## one Cl2 molecule + free-standing holey graphene (six-atom ring vacancy, 6 rim atoms each decorated with a single H)
HSE06-D3(BJ) on r²SCAN+rVV10 geometries results
remark: r2SCAN+rVV10 missed its lab check on the few such cases measured; the molecule can also react with the sheet
adsorption energy E_ads in the physisorbed state (negative when bound): -0.240 eV